[r2SCAN+rVV10] clean TiN (100) facet, reaction [C5H8N]* + Ru(tmm)(CO)3 → [C5H8N]Ru(tmm)(CO)2* + CO (Ru(tmm)(CO)3 = tricarbonyl(trimethylenemethane)ruthenium) at a full inhibitor layer of pentanenitrile (bound by BuCN → C5H8N* + ½ H2; 2.8 per nm²), supercell area of 1.78 nm² (remark: not checked against measurements): TS energy relative to separated reactants = 1.01 eV, ΔE_r for forming the adsorbed products from the non-interacting reactants = 0.73 eV, ΔE_r for non-interacting reactants going to non-interacting products = 0.53 eV
[rev-vdW-DF2//r2SCAN+rVV10] a-SiO2 with a surface OH coverage of 4.1 per nm², reaction O-H* + MoCl5 → O-MoCl4* + HCl at a full inhibitor layer of benzoic acid (bound by PhCOOH + OH* → C7H5O2* + H2O; 3.4 per nm²), supercell area of 1.45 nm² (remark: not checked against measurements; a higher saddle may lie on the way; one patch of a glass that a learned potential made; the slab has a lower form): TS energy relative to separated reactants = 2.44 eV, E_TS − E_IS, with the adsorbed state as initial state (IS) = 3.09 eV, E_TS(inhibited) − E_TS(uninhibited), each at its best site = 2.75 eV
[transition-state theory on optB88-vdW//r2SCAN+rVV10] amorphous HfO2 with 6.7 OH per nm², carrying the product of O-H* + RuCp2 → O-Ru(C5H5)* + CpH, H2 adsorbed, 1.19 nm² cell, gas at 10 Pa (remark: not checked against measurements; one patch of a glass that a learned potential made; the reference surface relaxed to a lower form): lg θ_eq for molecular adsorption at 250 °C, with no reactions considered = -9.3
[rev-vdW-DF2//r2SCAN+rVV10] clean Ru(0001), reaction C2H5S* → C2H5* + S* at a full inhibitor layer of diethyl sulfide (bound by Et2S → C2H5S* + C2H5*; 2.5 per nm²), supercell area of 1.57 nm² (remark: r2SCAN+rVV10 missed its lab check on layers' densities and losses): activation energy barrier = 0.53 eV
[r2SCAN+rVV10] clean Cu(111), reaction Hf(NMe2)4 → Hf(NMe2)3* + NMe2* (Hf(NMe2)4 = tetrakis(dimethylamido)hafnium) at a full inhibitor layer of butanoic acid (bound by nPrCOOH → C4H7O2* + ½ H2; 6.1 per nm²), supercell area of 1.48 nm² (remark: not checked against measurements; a lower path may exist; a structure isn't fully relaxed; from a constrained structure, not a true saddle; the inhibitors move aside, over an unknown barrier): TS energy relative to separated reactants = 5.50 eV, E_TS − E_IS, with the adsorbed state as initial state (IS) = 6.11 eV
[RPBE//r2SCAN+rVV10] 0.50 ML O/W(110) in the (2×1) phase (3-fold hollow sites), reaction C3H9Si* → CH3* + C2H6Si* at a full inhibitor layer of (dimethylamino)trimethylsilane (bound by SiMe3(NMe2) → SiC3H9* + C2H6N*; 1.2 per nm²), supercell area of 1.70 nm² (remark: r2SCAN+rVV10 missed its lab check on layers' densities and losses): activation energy barrier = 1.86 eV